Simulation summary

Task: estimate the r²SCAN result for Ba2TiVS6 (P-3m1) (remark: doubtful: it includes the strain energy of another functional's geometry).
Answer: mixing energy relative to BaTiS$_{3}$ and BaVS$_{3}$ in the P63/mmc structure 10.80 meV atom⁻¹